r²SCAN with spin–orbit coupling gives Nb2VFe [P4/mmm] a spin magnetisation of 0.06 T.
r²SCAN with spin–orbit coupling predicts that Co$_{10}$GaB$_{3}$ [Fm-3m] has a spin magnetisation of 1.04 T.
r²SCAN with spin–orbit coupling gives TiFeAl [Cmcm] a spin magnetisation of 0.36 T.
r²SCAN with spin–orbit coupling predicts that Zr$_{2}$Fe$_{3}$Ni$_{4}$ [C2/m] has a spin magnetisation of 0.76 T.
r²SCAN with spin–orbit coupling predicts that Mn$_{2}$FeSi [F-43m] has a spin magnetisation of 0.52 T.
r²SCAN with spin–orbit coupling gives ZrMnRhIr [F-43m] a spin magnetisation of 0.91 T.
r²SCAN with spin–orbit coupling gives antiperovskite Co3SnC [Pm-3m] a spin magnetisation of 0.60 T.
r²SCAN with spin–orbit coupling gives HfCo$_{4}$Ni [F-43m] a spin magnetisation of 1.03 T.
r²SCAN with spin–orbit coupling gives CuCr$_{4}$VSe$_{8}$ [F-43m] a spin magnetisation of 0.56 T.
r²SCAN with spin–orbit coupling predicts that Co$_{3}$CuN [Pm-3m] has a spin magnetisation of 1.11 T.
r²SCAN with spin–orbit coupling gives CrFe7 [I4/mmm] a spin magnetisation of 1.82 T.
r²SCAN with spin–orbit coupling predicts that CuCrVS4 [Imma] has a spin magnetisation of 0.40 T.
r²SCAN with spin–orbit coupling predicts that CrAg$_{8}$ [I4/mmm] has a spin magnetisation of 0.34 T.
r²SCAN with spin–orbit coupling gives Heusler Rh$_{2}$MnGe a spin magnetisation of 1.06 T. Experimentally, Rh2MnGe (Fm-3m) has a saturation moment per atom of 1.16 μB (L2_1 Heusler).
r²SCAN with spin–orbit coupling gives Zr$_{2}$Fe$_{3}$Si [P6$_{3}$/mmc] a spin magnetisation of 0.59 T.
r²SCAN with spin–orbit coupling gives V$_{3}$Mn$_{4}$Fe [P4/mmm] a spin magnetisation of 0.75 T.
r²SCAN with spin–orbit coupling gives MnPd5Sb [P4/mmm] a spin magnetisation of 0.46 T.
r²SCAN with spin–orbit coupling predicts that ScTi$_{2}$Mn$_{9}$ [R-3m] has a spin magnetisation of 0.43 T.
r²SCAN with spin–orbit coupling predicts that GaMoF$_{6}$ [R-3] has a spin magnetisation of 0.34 T.
r²SCAN with spin–orbit coupling gives Sc4FePd3 [P4/mmm] a spin magnetisation of 0.10 T.
r²SCAN with spin–orbit coupling gives YMgFe [C2/m] a spin magnetisation of 0.34 T.
r²SCAN with spin–orbit coupling predicts that CrMnRuSi [F-43m] has a spin magnetisation of 0.23 T.
r²SCAN with spin–orbit coupling gives Fe$_{2}$RhSi [P4mm] a spin magnetisation of 1.24 T.
r²SCAN with spin–orbit coupling gives C$_{6}$H$_{10}$GdN$_{3}$O$_{11}$P$_{2}$ [C2/c] a spin magnetisation of 0.24 T.